| Compound | Space group | Method | Result |
|---|---|---|---|
| CaCuBN | P4/nmm | r²SCAN | ρλ product along the least favorable axis 55.8 ×10⁻¹⁶ Ω m² |
| AlCo₅Sc₆ | Immm | r²SCAN | ρλ product along the least favorable axis 33.3 ×10⁻¹⁶ Ω m²; transport spin polarization Pt 72 % |
| Pd₄PtSn₃Sr₂ | P4̄m2 | r²SCAN | ρλ product along the least favorable axis 23.2 ×10⁻¹⁶ Ω m² |
| In₉Y₃Zn₂ | Immm | r²SCAN | ρλ product along the least favorable axis 32.9 ×10⁻¹⁶ Ω m² |
| Pd₈Pt₂Sb | C2/m | r²SCAN | ρλ product along the least favorable axis 15.2 ×10⁻¹⁶ Ω m² |
| MgSr₃Te₈Y₃ | R3̄m | r2SCAN+rVV10 | ρλ product along the least favorable axis 56.3 ×10⁻¹⁶ Ω m² |
| PtYZn | Cmcm | r²SCAN | ρλ product along the least favorable axis 18.9 ×10⁻¹⁶ Ω m² |
| Al₅Pt₂Sr | Immm | r²SCAN | ρλ product along the least favorable axis 22.0 ×10⁻¹⁶ Ω m² |
| ScMg2Pt | Cmcm | r²SCAN | ρλ product along the least favorable axis 23.7 ×10⁻¹⁶ Ω m² |
| C₂CuGaTi₄ | P6̄m2 | r²SCAN | ρλ product along the least favorable axis 33.4 ×10⁻¹⁶ Ω m²; transport spin polarization Pt 16 % |
| CoNi₂Se₄ | P1̄ | r²SCAN | ρλ product along the least favorable axis 50.4 ×10⁻¹⁶ Ω m² |
| Mg6RhPd5 | Cmmm | r²SCAN | ρλ product along the least favorable axis 16.9 ×10⁻¹⁶ Ω m² |
| MoPt₂Ta | I4/mmm | r²SCAN | ρλ product along the least favorable axis 11.1 ×10⁻¹⁶ Ω m²; transport spin polarization Pt -14 % |
| CuGa₄Ni | I4/mcm | r²SCAN | ρλ product along the least favorable axis 9.47 ×10⁻¹⁶ Ω m² |
| Ge₂Th | Cmcm | r²SCAN | ρλ product along the least favorable axis 56.5 ×10⁻¹⁶ Ω m² |
| ordered Zr₁.₅Ti₀.₅As | Immm | r²SCAN | ρλ product along the least favorable axis 47.0 ×10⁻¹⁶ Ω m² |
| HfRh4Zn2Ge | P4/mmm | r²SCAN | ρλ product along the least favorable axis 34.3 ×10⁻¹⁶ Ω m² |
| HfCoC | P-62m | r²SCAN | ρλ product along the least favorable axis 45.3 ×10⁻¹⁶ Ω m² |
| PdPt₁₂Zn₃ | P4/mmm | r²SCAN | ρλ product along the least favorable axis 10.8 ×10⁻¹⁶ Ω m² |
| Mo₃Ta₃W₂ | Immm | r²SCAN | ρλ product along the least favorable axis 14.1 ×10⁻¹⁶ Ω m² |
| Ba₂NRh | P4/mmm | r2SCAN+rVV10 | ρλ product along the least favorable axis 48.4 ×10⁻¹⁶ Ω m²; transport spin polarization Pt -8 % |
| MgAg3Zn | C2/c | r²SCAN | ρλ product along the least favorable axis 13.1 ×10⁻¹⁶ Ω m² |
| Ca3La3Sn4 | Amm2 | r²SCAN | ρλ product along the least favorable axis 96.0 ×10⁻¹⁶ Ω m²; transport spin polarization Pt 13 % |
| Au₂LaSc₃ | Pmc2₁ | r²SCAN | ρλ product along the least favorable axis 46.0 ×10⁻¹⁶ Ω m² |